DFT results

monoclinic HfScLaSrO6 (Pc, #7), (010) slab; r2SCAN meta-GGA; ionization potential 6.1 eV
tetragonal GaZnCaSr2AsO4 (P4/nmm, #129); r2SCAN meta-GGA; formation enthalpy -2.3 eV per atom
hexagonal GaPt2Ge2 (P6_3/mmc, #194); r2SCAN meta-GGA; formation enthalpy -0.5 eV per atom
L12 Al3Lu; r2SCAN meta-GGA; RMS Fermi velocity v_F,rms 10.17 10⁵ m/s; plasma frequency for light polarized along a 6.31 eV; plasma frequency along the b axis 6.31 eV; unscreened plasma frequency along c 6.31 eV
tetragonal Hf2Ba3O7 (I4/mmm, #139), (001) slab, slab: large; the study of adsorption in HSE06 (starting from r²SCAN's structures); E_ads(F) from HSE06 0.93 eV
CsSc2Se3 (P-3m1); r2SCAN meta-GGA; formation enthalpy -1.8 eV per atom
tetragonal InMoNb2 (P4/nmm, #129); r2SCAN meta-GGA; total magnetic moment per atom 0.0 μ_B/atom
tetragonal Bi2Ga6Ir8K (P4/mmm, #123); r2SCAN meta-GGA; total magnetic moment per atom 0.0 μ_B/atom
Sr2LuGaSe5 (Cmc21); r2SCAN meta-GGA; total magnetic moment per atom 0.0 μ_B/atom
tetragonal AlGaCuAgS4 (I-4, #82), (101) slab; r²SCAN+rVV10; E_surf 0.6 J/m²
Cs3Rb3Sr4Nb2O12 (C2/m); r²SCAN+rVV10; shear modulus 41 GPa; Young's modulus E 104 GPa
orthorhombic VTiO4 (Pmma, #51), (101) slab; r²SCAN+rVV10; WF 5.4 eV
orthorhombic ZrAsSe (Immm, #71); r2SCAN meta-GGA; formation enthalpy -1.3 eV per atom
tetragonal Cu4Te2SI (I-42m, #121); r2SCAN meta-GGA; crystallographic density D_x 5.98 g cm⁻³; ΔE vs. competing phases 19 meV/atom; energy of cohesion 3.20 eV per atom; D(E_F) 0.44 per eV per atom
trigonal BiTh2SrSb2 (P-3m1, #164); r²SCAN+rVV10; total magnetic moment per atom 0.0 μ_B/atom
Ca3PbS4 (Cmmm); r²SCAN+rVV10; formation enthalpy -2.0 eV per atom
hexagonal ZnZr5Ge3 (P6_3/mcm, #193); DFT-LDA; cell volume per atom 18 Å³/atom
cubic Li2NaAs (Fm-3m, #225); r²SCAN+rVV10; calculated E_g 1.6 eV
Cu2O (I4/mmm), (101) surface, slab: large; r2SCAN meta-GGA; ΔE_H* (r2SCAN) 0.63 eV; ΔE_O* (r2SCAN) 1.96 eV; E_ads(H) − E_ads(O) (r2SCAN) -1.33 eV
Ba7Ta6O21 (P63/mmc), (0001) surface; r2SCAN meta-GGA (remark: on (0001), next to Ba, O and Ta); energy barrier for H2 dissociation from the molecularly adsorbed state (r²SCAN) 2.10 eV; E_a(H2(g) dissociative adsorption, r2SCAN) 1.98 eV; E_TS for H2 dissociation in r2SCAN 1.98 eV
tetragonal Ta (P4_2/mnm, #136), (001) slab; r2SCAN meta-GGA; WF 3.9 eV [measured: Ta (Im-3m): work function 4.15 eV (single crystal, (001) face)]
orthorhombic In2ZnK2Cs2As4 (Pccm, #49); r2SCAN meta-GGA; cell volume per atom 33 Å³/atom
RbCaVO4 (P21/m); an optimally tuned hybrid with spin-orbit coupling; calculated E_g 6.9 eV
monoclinic MgSi16As20 (C2/m, #12); r²SCAN+rVV10; formation enthalpy -0.1 eV per atom